Compound & System & Method & Remark & Stable charge across the gap of In0.5Ga0.5As [e] \\
\hline
As vacancy near the interface of Al₂O₃ on cation-terminated In₀.₅Ga₀.₅As(001) & In₀.₅Ga₀.₅As side, 2.0 Å from interface 1, i.e. the upper (001) face of In₀.₅Ga₀.₅As with cation termination meeting Al₂O₃ & HSE06 hybrid DFT & one site in one model; shallow levels aren't counted; includes a wider rearrangement of the stack & 1 \\